Computed values

formula & case & functional & remark & result \\
\hline
amorphous In-Ga-Zn oxide (In:Ga:Zn = 3:2:1) & O atom (bonded to 2 In and 1 Ga; 1.74 Å from the defect) at interstitial H (charge +1; as a hydroxyl; nearest metals Zn at 2.4 Å, Ga at 2.5 Å, Zn at 2.5 Å, In at 2.9 Å and In at 3.1 Å) & r²SCAN & such values missed their lab check; a learned potential made the glass; the sign means little, as η is near 1 & electric quadrupole coupling constant C_Q of the O-17 nucleus 5.04 MHz; quadrupole asymmetry parameter η 0.93 \\
reaction Si(SiH$_3$)(OH)$_2$-SiH$_3$ + H2O (Si-Si cleavage, aqueous, Si cluster model) & neat H₂O, 6 added explicit H₂O, associative route other than the lowest-lying one located & PBE0-D3(BJ)/SMD//B3LYP-D4 & this method missed its lab check & Δ‡G at 25 °C (greatest increase from the reactants or any preceding local minimum) 78.8 kJ/mol \\